When the point defect Pt_{Mn} in Ba3Mn2WO9 (P-3m1) (1 in every 4 substituted) is calculated with DFT-PBEsol, the net spin magnetization integrated over the cell is 13 μB and the maximum atom-resolved spin moment is 3.673 μB. When the point defect Y_{Ba}^{0} (site 1 of 2) in Ba3Y2MoO9 (P-3m1) (30-atom host supercell) is calculated with TM, the net spin magnetization integrated over the cell is 1.001 μB and the maximum atom-resolved spin moment is 0.387 μB. We ran DFT-PBEsol on the point defect Bi_{Se} (site 2 of 3) in ordered CdSe0.5Te0.5 (Pmm2) (1 in every 6 substituted) (remark: doubtful) and found that its net spin magnetization integrated over the cell is 0.334 μB and its maximum atom-resolved spin moment is 0.091 μB. We ran vdW-DF-cx on the point defect Pt_{Cu} (6-fold site) in CuFeSe2 (P-42m) (1 in every 8 substituted) (remark: doubtful) and found that its net spin magnetization integrated over the cell is 0.001 μB and its maximum atom-resolved spin moment is 3.126 μB.